DFT results

crystal & symmetry & case & theory & remark & result \\
\hline
MoO$_{3}$ & P6$_{3}$/m, no. 176 & Nb-on-Mo substitution (NbMo) & r2SCAN with HSE06 band edges & - & N$_{unpaired}$ (q = +2) 1; N$_{unpaired}$ (q = +1) 0.00; N$_{unpaired}$ (q = 0) 1; N$_{unpaired}$ (q = -1) 0.00 \\
kotoite (Mg$_{3}$(BO$_{3}$)$_{2}$) & - & Li-on-Mg substitution (LiMg), 2a position with (x, y, z) = (0, 0, 0) & r2SCAN with HSE06 band edges & further charges may be stable & N$_{unpaired}$ (q = 0) 1; N$_{unpaired}$ (q = -1) 0.00 \\
Ba$_{2}$HfTiO$_{6}$ & P4mm, no. 99 & Al-on-Hf substitution (AlHf) & r2SCAN with HSE06 band edges & - & N$_{unpaired}$ (q = +1) 0.00; N$_{unpaired}$ (q = 0) 1; N$_{unpaired}$ (q = -1) 0.00 \\
HgCd3Se4 & Pmn21 & interstitial Se & r2SCAN+rVV10 with HSE06 band edges & - & N$_{unpaired}$ (q = +2) 0.00; N$_{unpaired}$ (q = +1) 1; N$_{unpaired}$ (q = 0) 0.00 \\